With DFT-r2SCAN, we obtain for an O atom (bonded to 3 In; 2.88 Å from the defect) at an O vacancy holding one H (charge +1; as H on metal; the missing O was bonded to 3 In and 1 Ga; nearest metals Ga at 1.9 Å, In at 2.2 Å, In at 2.4 Å, In at 2.6 Å and Ga at 3.6 Å) in InGaZnO4 in the amorphous phase (remark: not checked against measurements; a learned potential made the glass; without the cell's charged background, about 0.2 eV higher per unit of positive charge; with the core hole its sign may differ) an initial-state oxygen 1s core-electron binding energy minus its mean value in the film without defects of -0.48 eV and a change in the atom's initial-state O 1s binding energy on introducing the defect of 0.08 eV.